Computed values

HSE06 predicts that Rb2(N3)Br (P4/mbm) has a calculated direct band gap of 5.23 eV.

rev-vdW-DF2 predicts that Ti2AsTe2 (R-3m) has a theoretical density of 6.23 g/cm3, an energy relative to competing phases of -8 meV/atom and a density of states at the Fermi level of 0.51 per eV per atom.

HSE06+D3 predicts that YAgTe2 (P-421m) has a calculated direct band gap of 1.43 eV, a theoretical density of 6.76 g/cm3 and an energy relative to competing phases of -1 meV/atom. Measurements on it find a density of 6.45 g/cm³ (tetragonal, AgGdTe2 type, X-ray).

HSE06 gives La3SbO6 (Cmc21) (remark: without LO-TO splitting) an ω_max(Γ) of 655 1/cm.